{"formula": "a-InGaZnO4", "case": "O atom (bonded to 1 In and 3 Zn; 3.41 Å from the defect) at an O vacancy (charge 0; the missing O was bonded to 2 In, 1 Ga and 1 Zn; nearest metals In at 1.8 Å, Zn at 1.9 Å, Ga at 2.2 Å, In at 2.7 Å and Zn at 3.2 Å)", "xc": "r2SCAN", "remark": "such values missed their lab check; a learned potential made the glass", "NQCC C_Q for ¹⁷O [MHz]": 3.58, "quadrupolar asymmetry": 0.76}